Calculated properties

In5N2P2As (R3m) by DFT-r2SCAN → near-Fermi-level density of states (DOS, window half-width ≈ 0.2 eV) 0.074 states/eV per atom
Zr₃Sn (P6₃/mmc) by vdW-DF3-opt1 → near-Fermi-level density of states (DOS, window half-width ≈ 0.2 eV) 0.847 states/eV per atom
CrB-type YCo by r2SCAN+rVV10 → near-Fermi-level density of states (DOS, window half-width ≈ 0.2 eV) 0.978 states/eV per atom, ⟨vF⟩ 1.798 10⁵ m/s
Nb₂Zr₂C₃ (R3m) by DFT-PBEsol → near-Fermi-level density of states (DOS, window half-width ≈ 0.2 eV) 0.462 states/eV per atom
Ga₄AlN₂As₃ (R3m) by AM05 → near-Fermi-level density of states (DOS, window half-width ≈ 0.2 eV) 0.108 states/eV per atom
ScAuGe (P6₃mc), [112̄0] axis strained by +1%, remaining dimensions unchanged by DFT-PBEsol → near-Fermi-level density of states (DOS, window half-width ≈ 0.2 eV) 0.307 states/eV per atom, ΔE vs. the undeformed cell 1.129 meV/atom, uniaxial stress (tension positive) 1.968 GPa
RbLiZnF₆ (P312), uniaxial [0001] strain of +1.5% by DFT-HSE06 → near-Fermi-level density of states (DOS, window half-width ≈ 0.2 eV) 0.850 states/eV per atom
BaHgSn (P6̄m2) by DFT-PBEsol → near-Fermi-level density of states (DOS, window half-width ≈ 0.2 eV) 0.458 states/eV per atom, ⟨vF⟩ 2.926 10⁵ m/s, G_VRH 20.99 GPa, VRH Young's modulus 52.99 GPa, elastic tensor component C11 84.09 GPa, elastic tensor component C12 34.19 GPa